Simulation summary

Crystal	Symmetry	System	Functional	Remark	Result
Al₄BaHf	#216	-	MACE-MPA-0 (machine-learned potential)	without LO-TO splitting	highest zone-center phonon 325 cm⁻¹
Al₂BiLaO₆	#155	-	MACE-MPA-0 (machine-learned potential)	-	volume 11.2 Å³ per atom
N₂NbTi	#74	on the lattice of ZrNbN2	WC	-	density of states within about 0.4 eV of the Fermi level 0.520 states/eV per atom
NbO₄Zr	#115	+1.5% biaxial strain in the (001) plane	DFT-r2SCAN	doubtful	energy relative to the unstrained cell 8.701 meV/atom
TaMnGe4	C2/m	+1.2% uniaxial strain along [010]	DFT-PBEsol	-	lattice constant a 8.832 Å; lattice constant b 3.357 Å; lattice constant c 6.446 Å; density 9.812 g/cm³; mean distance to the nearest neighbour 2.634 Å; shortest distance from Mn to its first shell of neighbours 2.603 Å
Cu₂HgS₄Si	#82	-	DFT-PBE	-	electron effective mass 0.14 electron masses
NbSnO4	Cmmm	at 3 GPa	DFT-PBE	-	calculated band gap 0.00 eV
Si₁₁Sn	#146	-	DFT-PBEsol	doubtful: the gap is so narrow that the bands may be inverted	hole mass (harmonic mean over directions) 0.251 m_e